We ran r2SCAN+U on Ba3FeSbO7 in I4mm and found that its formation energy is -2.5 eV per atom.